{"compound": "NaLi2Se2S7", "space_group": "Imm2", "method": "MS1", "remark": "doubtful: it includes the strain energy of another functional's geometry", "energy of mixing ΔE_mix (reference states: NaLi2Se9 and NaLi2S9, both in space group Imm2) [meV per atom]": 9.858}